First-principles data

amorphous In-Ga-Zn-O (In:Ga:Zn = 3:2:1), In atom (neighbours O at 2.08, 2.13, 2.22, 2.26, 2.27 and 2.58 Å; nearest metal In at 3.17 Å; 2.59 Å from the defect) at interstitial H (charge +1; as a hydroxyl; nearest metals Ga at 2.4 Å, Zn at 2.4 Å, Zn at 2.6 Å, In at 2.6 Å and In at 2.7 Å) | LAK on r²SCAN geometries (remark: such values missed their lab check, which had only other elements; a learned potential made the glass) | quadrupole coupling C_Q of ¹¹⁵In: -228 MHz | field-gradient asymmetry η: 0.88